DFT results

r²SCAN+rVV10 run on antipolar orthorhombic (Pbca) HfO2 with Y on 9.38% of the cation sites and P on 9.38% of the cation sites, stress-free, one quasi-random Hf26Y3P3O64 cell finished: effective CN of O = 2.8, d_mean(O), bond length = 2.015 Å
r²SCAN+rVV10 run on HfO₂ in the orthorhombic Pbcn structure with 6.25% Mg and 6.25% W substitution on the cation sublattice, σ = 0, single SQS configuration, Hf₂₈Mg₂W₂O₆₄ finished: effective CN of O = 2.8, d_mean(O), bond length = 2.058 Å
r²SCAN+rVV10 run on Li+Al co-substituted rocksalt ZnO (cation-site fractions: 8.33% Li, 8.33% Al), σ = 0, single SQS configuration, Zn₄₀Li₄Al₄O₄₈ finished: effective CN of O = 5.7, d_mean(O), bond length = 2.096 Å
r²SCAN+rVV10 run on polar orthorhombic (Pca21) Hf0.5Zr0.5O2 with Ga on 12.5% of the cation sites and compensating vacancies on 3.12% of the O sites, clamped to the polar phase's (001) plane at 0% biaxial strain, in its own lowest orientation, one quasi-random Hf14Zr14Ga4O62 cell finished: effective CN of O = 3.2, d_mean(O), bond length = 2.101 Å
r²SCAN+rVV10 run on polar orthorhombic (Pca21) HfO2 with Si on 3.12% of the cation sites and Ce on 3.12% of the cation sites, stress-free, one quasi-random Hf30SiCeO64 cell finished: effective CN of O = 3.3, d_mean(O), bond length = 2.112 Å
r²SCAN+rVV10 run on P21/c HfO₂ with 9.38% of the cations replaced by Al and 9.38% by P, σ = 0, single SQS configuration, Hf₂₆Al₃P₃O₆₄ finished: effective CN of O = 2.7, d_mean(O), bond length = 1.979 Å
r²SCAN+rVV10 run on polar Pca2₁ Hf₀.₅Zr₀.₅O₂ containing Y on 12.5% of cation sites together with compensating O-site vacancies on 3.12% of O sites, lattice-matched to the polar phase's (001) plane under +2% biaxial strain, own minimum-energy orientation, cation disorder from a single Hf₁₄Zr₁₄Y₄O₆₂ SQS finished: effective CN of O = 3.3, d_mean(O), bond length = 2.151 Å
r²SCAN+rVV10 run on Li-doped rocksalt Zn₀.₆₇Mg₀.₃₃O with 4.17% cation substitution and charge-compensating vacancies on 2.08% of the oxygen sites, σ = 0, single SQS configuration, Zn₃₀Mg₁₆Li₂O₄₇ finished: effective CN of O = 5.9, d_mean(O), bond length = 2.109 Å
r²SCAN+rVV10 run on polar Pca2₁ phase of Hf₀.₅Zr₀.₅O₂ with 6.25 cat.% La and Cl on 3.12% of anion sites, σ = 0, single SQS configuration, Hf₁₅Zr₁₅La₂O₆₂Cl₂ finished: effective CN of O = 3.3, d_mean(O), bond length = 2.147 Å, effective CN of Cl = 3.3, d_mean(Cl), bond length = 2.550 Å
r²SCAN+rVV10 run on antipolar o-ZrO₂ (Pbca) with 6.25% of cation sites occupied by Sc and 3.12% by W, σ = 0, single SQS configuration, Zr₂₉Sc₂WO₆₄ finished: effective CN of O = 3.4, d_mean(O), bond length = 2.137 Å
r²SCAN+rVV10 run on polar Pca2₁ phase of ZrO₂ with 6.25 cat.% La and 6.25 cat.% Ta, lattice-matched to the polar phase's (001) plane under -2% biaxial strain, own minimum-energy orientation, cation disorder from a single Zr₂₈La₂Ta₂O₆₄ SQS finished: effective CN of O = 3.3, d_mean(O), bond length = 2.141 Å
r²SCAN+rVV10 run on antipolar o-HfO₂ (Pbca) with 3.12% of cation sites occupied by Mg and 6.25% by Ta, σ = 0, single SQS configuration, Hf₂₉Ta₂MgO₆₄ finished: effective CN of O = 3.4, d_mean(O), bond length = 2.124 Å
r²SCAN+rVV10 run on P21/c HfO₂ with 3.12% of the cations replaced by Ca and 3.12% by Mo, σ = 0, single SQS configuration, Hf₃₀CaMoO₆₄ finished: effective CN of O = 3.4, d_mean(O), bond length = 2.120 Å
r²SCAN+rVV10 run on polar Pca2₁ phase of ZrO₂ with 6.25 cat.% Mg and 12.5 cat.% Ta, σ = 0, single SQS configuration, Zr₂₆Ta₄Mg₂O₆₄ finished: effective CN of O = 3.3, d_mean(O), bond length = 2.123 Å
r²SCAN+rVV10 run on P21/c ZrO₂ with 3.12% of the cations replaced by Al and 3.12% by V, σ = 0, single SQS configuration, Zr₃₀AlVO₆₄ finished: effective CN of O = 3.3, d_mean(O), bond length = 2.113 Å
r²SCAN+rVV10 run on rocksalt-structured Zn₀.₆₇Mg₀.₃₃O with substitutional Ga (4.17% of cation sites) and charge-compensating cation vacancies (2.08% of cation sites), σ = 0, single SQS configuration, Zn₂₉Mg₁₆Ga₂O₄₈ finished: effective CN of O = 5.8, d_mean(O), bond length = 2.108 Å
r²SCAN+rVV10 run on antipolar orthorhombic (Pbca) Hf₀.₅Zr₀.₅O₂ doped with 12.5 cat.% Al, charge-compensated by oxygen vacancies on 3.12% of the O sites, lattice-matched to the polar phase's (111) plane under +2% biaxial strain, own minimum-energy orientation, cation disorder from a single Hf₁₄Zr₁₄Al₄O₆₂ SQS finished: effective CN of O = 3.2, d_mean(O), bond length = 2.102 Å